Compound & Case & Method & Remark & Quadrupole coupling C_Q of ¹⁷O [MHz] & Field-gradient asymmetry η \\
\hline
reduced-density amorphous InGaZnO₄ (ρ = 4.75 g cm⁻³) & O atom (bonded to 2 In and 1 Zn; 2.52 Å from the defect) at an O vacancy (charge 0; the missing O was bonded to 3 In; nearest metals In at 1.9 Å, In at 2.0 Å, In at 3.0 Å, Zn at 3.3 Å and In at 3.6 Å) & DFT (r2SCAN) & such values missed their lab check; a learned potential made the glass & 5.43 & 0.32 \\